DFT results

| Compound | Case | Theory | Remark | Result |
|---|---|---|---|---|
| freestanding ZrO₂ membrane with (001) faces and 3 cation layers, derived from the polar oIII polymorph (Pca2_1) | P ∥ c, 2 H₂O(ads) per face and 1 H⁺ transferred (+ face → − face) per 27 Å² cell | one-shot HSE06 on r²SCAN+rVV10 orbitals and geometries | not checked against measurements | surface formation energy (mean of both faces, relative to the crystal and free H2O at 0 K) -0.10 J/m^2; E_rel w.r.t. monoclinic P21/c bulk and H₂O(g) at 0 K 6.3 meV per cation; bulk energy of the parent phase with respect to monoclinic P21/c bulk 62.4 meV per cation |
| free-standing (010) slab of monoclinic (P21/c) HfO₂ with 6 cation layers | HCl uptake: 1 per 26 Å² per face | one-shot HSE06 on r²SCAN+rVV10 orbitals and geometries | not checked against measurements | surface formation energy (mean of both faces, relative to the crystal and free HCl at 0 K) 0.81 J/m^2; E_rel w.r.t. monoclinic P21/c bulk and HCl(g) at 0 K 222.7 meV per cation; total-energy change on adsorption per HCl added to the pristine slab (negative if stabilizing) -1.020 eV |
| free-standing (110) slab of monoclinic (P21/c) Hf₀.₅Zr₀.₅O₂ with 8 cation layers | hafnium and zirconium occupying alternate planes, 2 H₂O added to each face of the 38 Å² cell | one-shot HSE06 on r²SCAN+rVV10 orbitals and geometries | the same calculation in r2SCAN+rVV10 missed its lab check | surface formation energy (mean of both faces, relative to the crystal and free H2O at 0 K) 0.18 J/m^2; total-energy change on adsorption per H₂O added to the pristine slab (negative if stabilizing) -1.511 eV |